First-principles data

Within PET-OMat-S (machine-learned potential), NiCu7 in Fm-3m is found to have a lowest optical phonon at the zone centre (negative if imaginary) of 117.8 cm⁻¹.
Within r²SCAN, BaSr<sub>2</sub>MgTe<sub>4</sub> in Cmmm, no. 65 is found to have a lowest optical phonon at the zone centre (negative if imaginary) of 48.03 cm⁻¹, a mean electronic relative permittivity of 5.914 and a long-wavelength refractive index (mean over directions) of 2.432.